First-principles data

## TiPt2NiSi4 (Pm)
DFT-PBEsol results
volume: 14.5 Å³ per atom

## cubic TiBaO3 (Pm-3m)
GW (G0W0 from PBE) results
computed band gap: 3.09 eV
experiment: band gap 3.41 eV (thermal gap from high-temperature equilibrium conductivity (above 600 C), conductivity minimum vs PO2)

## Ba2TaIrO6 (P4/mmm), +1.5% biaxial strain in the (001) plane
DFT-r2SCAN results
strain normal to the (001) plane: -0.623 %

## MnFePt2 (Pmmm)
DFT-PBE results
longest distance from Fe to its first shell of neighbours: 2.778 Å